formula & space group & case & method & remark & result \\
\hline
D022-TiGa$_{3}$ & - & - & r2SCAN meta-GGA & - & mean density of states in a window of roughly ±0.2 eV centred on E$_{F}$ 0.332 states/eV per atom; average Fermi velocity 6.016 10⁵ m/s; Drude plasma energy ħω_p averaged over directions 4.819 eV; in-plane Drude plasma frequency 4.977 eV; c-axis Drude plasma frequency 4.489 eV; product of resistivity and electron mean free path, averaged over directions 14.35 10⁻¹⁶ Ω m² \\
TaVN$_{2}$ & P$\bar{6}$m2, #187 & - & r²SCAN+rVV10 & - & mean density of states in a window of roughly ±0.2 eV centred on E$_{F}$ 0.060 states/eV per atom \\
fluorite-type PtAl$_{2}$ & Fm$\bar{3}$m, #225 & - & revPBE & - & mean density of states in a window of roughly ±0.2 eV centred on E$_{F}$ 0.400 states/eV per atom; average Fermi velocity 9.885 10⁵ m/s; Drude plasma energy ħω_p averaged over directions 7.888 eV; product of resistivity and electron mean free path, averaged over directions 8.371 10⁻¹⁶ Ω m² \\
YAl2Si2 & P-3m1 & - & vdW-DF-C09 & - & mean density of states in a window of roughly ±0.2 eV centred on E$_{F}$ 0.328 states/eV per atom \\
TaNb$_{2}$N$_{3}$ & P$\bar{6}$m2, #187 & - & GGA-PBE & - & mean density of states in a window of roughly ±0.2 eV centred on E$_{F}$ 0.090 states/eV per atom \\
WSiC2 & P-4m2 & - & r2SCAN meta-GGA & - & mean density of states in a window of roughly ±0.2 eV centred on E$_{F}$ 0.445 states/eV per atom \\
C15 CaIr$_{2}$ & Fd$\bar{3}$m, #227 & - & GGA-PBE & - & mean density of states in a window of roughly ±0.2 eV centred on E$_{F}$ 1.018 states/eV per atom \\
body-centered cubic Ag & - & - & GGA-PBEsol & doubtful & mean density of states in a window of roughly ±0.2 eV centred on E$_{F}$ 0.280 states/eV per atom \\
Al2TaRu3 & P4/mmm & - & GGA-PBEsol & - & mean density of states in a window of roughly ±0.2 eV centred on E$_{F}$ 0.357 states/eV per atom; Hill-averaged shear modulus G$_{H}$ 123.8 GPa; Young's modulus (Voigt–Reuss–Hill average) 316.3 GPa; stiffness matrix element C11 429.7 GPa; stiffness matrix element C12 142.7 GPa; stiffness matrix element C13 145.0 GPa \\
CsCl-type LuAu & - & - & RPBE & - & mean density of states in a window of roughly ±0.2 eV centred on E$_{F}$ 0.505 states/eV per atom; average Fermi velocity 7.017 10⁵ m/s; Drude plasma energy ħω_p averaged over directions 5.729 eV; product of resistivity and electron mean free path, averaged over directions 11.79 10⁻¹⁶ Ω m² \\
CuAl5 & P2/m & on the lattice of AgAl5 & r2SCAN meta-GGA & - & mean density of states in a window of roughly ±0.2 eV centred on E$_{F}$ 0.383 states/eV per atom; Drude plasma energy ħω_p averaged over directions 9.519 eV; product of resistivity and electron mean free path, averaged over directions 6.883 10⁻¹⁶ Ω m² \\
CaAl$_{6}$ & Pm$\bar{3}$m, #221 & - & r2SCAN meta-GGA & - & mean density of states in a window of roughly ±0.2 eV centred on E$_{F}$ 0.129 states/eV per atom \\
PtAl & I4$_{1}$/amd, #141 & on the lattice of PtCu & WC & - & mean density of states in a window of roughly ±0.2 eV centred on E$_{F}$ 0.237 states/eV per atom; average Fermi velocity 8.816 10⁵ m/s \\
HfTaNbN3 & I4mm & - & r2SCAN meta-GGA & - & mean density of states in a window of roughly ±0.2 eV centred on E$_{F}$ 0.303 states/eV per atom \\
CaPt$_{5}$ & P6/mmm, #191 & - & WC & - & mean density of states in a window of roughly ±0.2 eV centred on E$_{F}$ 0.609 states/eV per atom \\
B2 ScCd & - & - & GGA-PBE & - & mean density of states in a window of roughly ±0.2 eV centred on E$_{F}$ 1.071 states/eV per atom; average Fermi velocity 3.295 10⁵ m/s \\
VSb$_{2}$ & I4/mcm, #140 & on the lattice of TiSb2 & PW91 & - & mean density of states in a window of roughly ±0.2 eV centred on E$_{F}$ 0.938 states/eV per atom; maximum atom-resolved spin moment 0.002 μ_B \\
ordered Ta$_{0.5}$Nb$_{0.5}$Mo & Fm$\bar{3}$m, #225 & - & GGA-PBE & - & mean density of states in a window of roughly ±0.2 eV centred on E$_{F}$ 0.613 states/eV per atom; average Fermi velocity 7.646 10⁵ m/s \\
ordered Nb$_{0.5}$Ta$_{0.5}$N & P$\bar{3}$m1, #164 & on the lattice of HfTaN2 & r2SCAN meta-GGA & - & mean density of states in a window of roughly ±0.2 eV centred on E$_{F}$ 0.329 states/eV per atom; average Fermi velocity 3.857 10⁵ m/s; Drude plasma energy ħω_p averaged over directions 4.229 eV; in-plane Drude plasma frequency 4.579 eV; c-axis Drude plasma frequency 3.425 eV; product of resistivity and electron mean free path, averaged over directions 16.57 10⁻¹⁶ Ω m² \\
rock-salt ScS & Fm-3m & +2% biaxial strain in the (111) plane & GGA-PBEsol & - & mean density of states in a window of roughly ±0.2 eV centred on E$_{F}$ 0.508 states/eV per atom; average Fermi velocity 7.379 10⁵ m/s; Drude plasma energy ħω_p averaged over directions 6.599 eV; in-plane Drude plasma frequency 6.573 eV; c-axis Drude plasma frequency 6.651 eV; product of resistivity and electron mean free path, averaged over directions 8.843 10⁻¹⁶ Ω m² \\
HfTaC$_{2}$ & P4/nmm, #129 & - & revPBE & - & mean density of states in a window of roughly ±0.2 eV centred on E$_{F}$ 0.223 states/eV per atom \\
TiWAl$_{6}$ & Cmmm, #65 & - & GGA-PBEsol & - & mean density of states in a window of roughly ±0.2 eV centred on E$_{F}$ 0.237 states/eV per atom; Hill-averaged shear modulus G$_{H}$ 105.6 GPa; Young's modulus (Voigt–Reuss–Hill average) 251.2 GPa; Poisson's ratio (Voigt–Reuss–Hill average) 0.189; isotropic aggregate V$_{P}$ 7.128 km/s; polycrystalline transverse sound velocity 4.413 km/s \\
IrO$_{2}$ & P4$_{2}$/mnm, #136 & - & r2SCAN meta-GGA & - & mean density of states in a window of roughly ±0.2 eV centred on E$_{F}$ 0.473 states/eV per atom; Drude plasma energy ħω_p averaged over directions 3.893 eV; in-plane Drude plasma frequency 4.199 eV; c-axis Drude plasma frequency 3.194 eV; product of resistivity and electron mean free path, averaged over directions 12.07 10⁻¹⁶ Ω m²; ρ$_{0λ}$ within the basal plane 10.82 10⁻¹⁶ Ω m² \\
VNbCS & R3m, #160 & - & GGA-PBE & - & mean density of states in a window of roughly ±0.2 eV centred on E$_{F}$ 0.586 states/eV per atom; average Fermi velocity 3.223 10⁵ m/s \\
β-brass (CuZn) & - & +1% biaxial strain in the (111) plane & GGA-PBEsol & - & mean density of states in a window of roughly ±0.2 eV centred on E$_{F}$ 0.246 states/eV per atom; average Fermi velocity 13.35 10⁵ m/s; Drude plasma energy ħω_p averaged over directions 9.730 eV; in-plane Drude plasma frequency 9.723 eV; c-axis Drude plasma frequency 9.744 eV; product of resistivity and electron mean free path, averaged over directions 7.054 10⁻¹⁶ Ω m² \\
CaGaO & P4/nmm, #129 & on the lattice of CaGaN & r2SCAN meta-GGA & - & mean density of states in a window of roughly ±0.2 eV centred on E$_{F}$ 0.245 states/eV per atom; Drude plasma energy ħω_p averaged over directions 6.809 eV; in-plane Drude plasma frequency 8.076 eV; c-axis Drude plasma frequency 2.939 eV; product of resistivity and electron mean free path, averaged over directions 12.96 10⁻¹⁶ Ω m²; ρ$_{0λ}$ within the basal plane 9.846 10⁻¹⁶ Ω m² \\
RhCuAl & F$\bar{4}$3m, #216 & - & GGA-PBEsol & - & mean density of states in a window of roughly ±0.2 eV centred on E$_{F}$ 0.454 states/eV per atom; average Fermi velocity 5.726 10⁵ m/s; Hill-averaged shear modulus G$_{H}$ 6.49 GPa; Young's modulus (Voigt–Reuss–Hill average) 19.20 GPa; stiffness matrix element C11 162.1 GPa; stiffness matrix element C12 147.3 GPa \\
Nb$_{2}$AlC MAX phase & P6$_{3}$/mmc, #194 & +3.6% uniaxial strain along [0001], other dimensions held & DFT-LDA & - & mean density of states in a window of roughly ±0.2 eV centred on E$_{F}$ 0.416 states/eV per atom \\
NbTiN$_{2}$ & P4/nmm, #129 & - & r2SCAN meta-GGA & - & mean density of states in a window of roughly ±0.2 eV centred on E$_{F}$ 0.427 states/eV per atom \\
C15 SrIr$_{2}$ & - & - & GGA-PBE & - & mean density of states in a window of roughly ±0.2 eV centred on E$_{F}$ 1.095 states/eV per atom \\
LiNi2Si & Fm-3m & - & GGA-PBEsol & - & mean density of states in a window of roughly ±0.2 eV centred on E$_{F}$ 0.575 states/eV per atom; average Fermi velocity 5.181 10⁵ m/s; Hill-averaged shear modulus G$_{H}$ 68.73 GPa; Young's modulus (Voigt–Reuss–Hill average) 181.2 GPa; stiffness matrix element C11 201.9 GPa; stiffness matrix element C12 148.0 GPa \\
Ga & Cmce, #64 & +5.4% shear strain between [010] and [001] & GGA-PBE & - & mean density of states in a window of roughly ±0.2 eV centred on E$_{F}$ 0.228 states/eV per atom; average Fermi velocity 7.397 10⁵ m/s; strain-induced change in total energy 6.121 meV/atom; shear stress 1.790 GPa \\